Simulation summary

According to r2SCAN+rVV10, an N atom (in NH; bonded to H, and to 3 Ir of the surface) of the adsorbed product of the step NH2* → NH* + H* (earlier: NH2 is adsorbed alone) on clean Ir(111) surface (θ = 0.98 nm⁻²) (remark: the product may have lower forms) has a nitrogen–hydrogen bond length of 1.01 Å, a distance from N to the nearest surface Ir atom of 1.99 Å, a length of the longest bond from nitrogen to surface iridium of 2.02 Å and a perpendicular height above the outermost heavy atom of the adsorbate-free substrate of 1.3 Å.